First-principles data

bare Ta(110) surface, ordered monolayer of the phosphonic acid C10H6F17O3P (R-PO(OH)2 → RPO3H* + ½ H2, R = 1H,1H,2H,2H-perfluorodecyl), 2.61 molecules/nm², 1 per cell; rev-vdW-DF2; gauche defect count of the molecular tails 0 per cell; average number of bonds to the surface 4 per molecule; mean d(O_mol–Ta_surf) 2.29 angstrom
Mg in place of Al at the 180° domain wall on (10-10) in wurtzite AlN, the zigzag inversion boundary IDB*, at +4% biaxial strain across the polar axis, charge -1, one defect per 94 Å² of wall; LDA on r2SCAN+rVV10 geometries (remark: not checked against measurements; uncorrected for its images' field, which can attract the wall); defect binding energy at the domain wall, where positive values favour binding 0.141 eV; magnitude of ΔE between the domains on either side of the wall 0.000 eV